DFT results

Crystal & Space group & Case & Method & Remark & Result & experiment \\
\hline
Ca2Ni3 & P-3m1 & - & r2SCAN & - & DOS near E$_F$ (about ±0.2 eV) 0.806 states/eV per atom & - \\
CrMn$_2$Ni & P4/mmm, No. 123 & - & PBEsol+SOC & doubtful & DOS near E$_F$ (about ±0.2 eV) 0.910 states/eV per atom; maximum local spin moment 3.155 μ_B; max. abs. orbital moment on a single atom 0.052 μ_B & - \\
MoP$_2$ & C2/m, No. 12 & at 3 GPa & HSE06 & - & DOS near E$_F$ (about ±0.2 eV) 0.117 states/eV per atom & - \\
BaPdCdGa & R3m, No. 160 & uniaxially strained by -1% along [0001] & PBEsol & - & DOS near E$_F$ (about ±0.2 eV) 0.606 states/eV per atom; ⟨v$_F$⟩ 4.746 10⁵ m/s; ΔE vs. the undeformed cell 0.392 meV/atom; uniaxial stress σ (positive in tension) -0.418 GPa & - \\
NbVB$_8$ & C2/m, No. 12 & at 6 GPa & mTASK & - & DOS near E$_F$ (about ±0.2 eV) 0.273 states/eV per atom & - \\
CoTe$_5$ & P2/m, No. 10 & - & PBEsol & - & DOS near E$_F$ (about ±0.2 eV) 0.598 states/eV per atom & - \\
Co$_2$AlSi$_2$ & P$\bar{3}$m1, No. 164 & - & PBEsol & - & DOS near E$_F$ (about ±0.2 eV) 0.293 states/eV per atom; Drude plasma energy ħω_p averaged over directions 4.474 eV; bare in-plane plasma frequency ω$_p$,ab 4.783 eV; ω$_p$ ∥ c 3.780 eV; direction-averaged ρλ 14.01 10⁻¹⁶ Ω m²; basal-plane ρλ 12.03 10⁻¹⁶ Ω m² & - \\
Heusler ScPt$_2$In & - & - & AM05+SOC & - & DOS near E$_F$ (about ±0.2 eV) 0.458 states/eV per atom; ⟨v$_F$⟩ 6.923 10⁵ m/s & - \\
CaGe$_2$Al$_2$ & P4/nmm, No. 129 & - & r2SCAN+SOC & - & DOS near E$_F$ (about ±0.2 eV) 0.304 states/eV per atom & - \\
Cu$_2$SnSb & R3m, No. 160 & constrained to the Au$_2$SnSb lattice & MS1 & doubtful: a control may not isolate what it is meant to, or may not be quite as described & DOS near E$_F$ (about ±0.2 eV) 0.469 states/eV per atom; ⟨v$_F$⟩ 6.768 10⁵ m/s & - \\
ZrSi$_2$CGe$_2$ & Imm2, No. 44 & - & HSE06 & - & DOS near E$_F$ (about ±0.2 eV) 0.241 states/eV per atom & - \\
YZrSnC & P$\bar{3}$m1, No. 164 & constrained to the ScZrSnC lattice & r2SCAN & - & DOS near E$_F$ (about ±0.2 eV) 0.329 states/eV per atom & - \\
Zr$_2$WAu & Fm$\bar{3}$m, No. 225 & - & LDA (VWN) & - & DOS near E$_F$ (about ±0.2 eV) 0.782 states/eV per atom; ⟨v$_F$⟩ 3.962 10⁵ m/s & - \\
NbCo & P2/m, No. 10 & - & HISS & - & DOS near E$_F$ (about ±0.2 eV) 0.605 states/eV per atom & - \\
AuSn & Pnma, No. 62 & - & HISS & - & DOS near E$_F$ (about ±0.2 eV) 0.381 states/eV per atom & - \\
ordered ScTe$_{0.5}$S$_{0.5}$ & R3m, No. 160 & - & PBEsol & - & DOS near E$_F$ (about ±0.2 eV) 0.215 states/eV per atom; ⟨v$_F$⟩ 2.984 10⁵ m/s & - \\
TiTaZn$_4$ & P4/mmm, No. 123 & constrained to the TiVZn$_4$ lattice & rev-vdW-DF2 & - & DOS near E$_F$ (about ±0.2 eV) 0.488 states/eV per atom & - \\
ZrPtGe & P$\bar{6}$2m, No. 189 & - & r2SCAN & - & DOS near E$_F$ (about ±0.2 eV) 0.373 states/eV per atom & - \\
ZrTaSe$_2$Te$_2$ & P3m1, No. 156 & constrained to the ZrPtSe$_2$Te$_2$ lattice & r2SCAN+rVV10 & - & DOS near E$_F$ (about ±0.2 eV) 0.541 states/eV per atom & - \\
SrMg2InSn & I4mm & - & LDA & - & DOS near E$_F$ (about ±0.2 eV) 0.255 states/eV per atom & - \\
Pt$_2$AgZn & Pmm2, No. 25 & - & PBEsol & - & DOS near E$_F$ (about ±0.2 eV) 0.407 states/eV per atom; ⟨v$_F$⟩ 6.325 10⁵ m/s; G$_{VRH}$ 48.40 GPa; polycrystalline Young's modulus (Hill) 133.8 GPa; Drude plasma energy ħω_p averaged over directions 5.894 eV; direction-averaged ρλ 10.83 10⁻¹⁶ Ω m² & - \\
CoNi$_3$ & R$\bar{3}$m, No. 166 & (0001) in-plane biaxial strain of +1.6% & LDA & - & DOS near E$_F$ (about ±0.2 eV) 1.361 states/eV per atom; ⟨v$_F$⟩ 2.672 10⁵ m/s; spin polarization P close to the Fermi level -74.15 %; maximum local spin moment 1.634 μ_B & unstrained CoNi3 (Fm-3m): ordered moment = 1.9 μB (for Co, neutron diffraction) \\
PbSi$_3$Ge$_4$ & R3m, No. 160 & (0001) in-plane biaxial strain of -0.75% & PBEsol & - & DOS near E$_F$ (about ±0.2 eV) 0.167 states/eV per atom; ΔE vs. the undeformed cell 1.250 meV/atom; mean in-plane stress σ$_∥$ (positive = tensile) -1.090 GPa & - \\
Sc2CSb & P63/mmc & - & PBEsol & - & DOS near E$_F$ (about ±0.2 eV) 0.280 states/eV per atom & - \\